crystal; symmetry; system; functional; remark; result
Fe₄Pd; Fmmm, no. 69; -; r2SCAN; -; "maximum magnetic moment on an individual atom 3.00 μ_B; magnetization 2.12 T; absolute value of the spin polarization at EF 57 %; magnetic energy difference ΔE = E_other − EFM (lowest-energy other order) 9 meV per magnetic atom"
HfSe₂S; P2₁/m, no. 11; -; r2SCAN; -; "density 6.62 g/cm3; decomposition energy (negative if stable) 3 meV per atom; cohesive energy (E_coh) 4.87 eV per atom"
K₂SnTe₃; P1̄, no. 2; -; r²SCAN+rVV10; -; magnetic moment 0.00 μ_B/atom
MnTi3Se6; R-3; -; HSE06; -; calculated band gap 0.49 eV
Ag₂MgSiTe₄; I4̄2m, no. 121; Bi replacing Si; r²SCAN+rVV10, against HSE06's band edges; -; "defect donor level below the conduction band edge 1.32 eV; acceptor ionisation energy (EA − EV) 0.66 eV; depth of the defect's deepest level from the nearer band edge 0.66 eV; defect luminescence band maximum 0.65 eV; classical energy barrier to non-radiative capture at the defect 0.85 eV"
Ca₁₆AlV₁₅O₄₈; P1̄, no. 2; -; r²SCAN+U; the magnetic order is undecided; "maximum magnetic moment on an individual atom 0.82 μ_B; magnetization 0.14 T; magnetic energy difference ΔE = E_other − EFM (lowest-energy other order) -5 meV per magnetic atom"
GaRhF₆; R3̄, no. 148; temperature: 300; Boltzmann equation in PET-OMAD, on a structure that the potential relaxed and DFT didn't; -; "Tr(κL)/3 at 300 K (BTE, ML interatomic potential) 13.93 W m⁻¹ K⁻¹; lattice thermal conductivity along the most conductive direction at 300 K from the Boltzmann transport equation with a machine-learned potential 17.31 W m⁻¹ K⁻¹; lowest directional lattice thermal conductivity at 300 K from the Boltzmann transport equation with a machine-learning interatomic potential 12.24 W m⁻¹ K⁻¹; MLIP-based Boltzmann-transport lattice thermal conductivity anisotropy (highest/lowest direction) at 300 K 1.41; isotopically pure mean κL at 300 K (MLIP, BTE) 13.95 W m⁻¹ K⁻¹; average phonon linewidth-to-frequency ratio at 300 K from the Boltzmann transport equation with a machine-learned interatomic potential 2.20 %"
KGd(CO3)2; P3m1; (01-12) surface; r2SCAN; -; surface energy per unit area 0.35 J m⁻²